rock-salt AgF (space group Fm-3m), (001) surface, 9.8 Å film; PET-MAD-S 1.6 (machine-learned potential); γ_surf: 0.35 J/m^2
C4HfMoTa2(010) slab (space group C2/m), 7.9 Å film; DFT (PBEsol); density of states N(E) averaged over approximately E_F ± 0.2 eV: 0.502 states/eV per atom
HNa2PZn(100) slab (space group P21/m), 17.9 Å film; r2SCAN meta-GGA; E_vac − E_CBM: 0.80 eV
NbRhSb (space group F-43m), (110) surface, 6.5 Å film; HSE06 hybrid DFT (remark: doubtful: it includes the strain energy of another functional's geometry); γ_surf: 1.24 J/m^2
Co3Pd5 (space group P4/mmm), Ir_Co center (site 2 of 2), 16.7% Ir; DFT (PBEsol); lattice parameter a: 2.674 angstrom; cell parameter along the c axis: 14.96 angstrom; average nearest-neighbor distance at the 12-coordinate dopant site: 2.672 angstrom; relative change in volume per atom: 1.621 %
ScInGaN3 (space group P-3m1), Si substituting for N (next to 3 Ga and 3 In), 1 in 24; DFT (PBEsol); computed widest gap in the density of states around E_F: 0.230 eV; computed energy gap between occupied and unoccupied states: 0.000 eV
La2PdGa10, (101) film, about 13 Å thick (on the ordered crystal's own axes), with Al for the outermost Ga; DFT (PBEsol); WF: 4.09 eV
AgAu(100) slab (space group Pmma), 11.9 Å film; DFT (PBEsol); WF: 4.97 eV